Computed values

Li2TeI6 in R-3
functional: optB86b-vdW
V/N: 34 Å³ per atom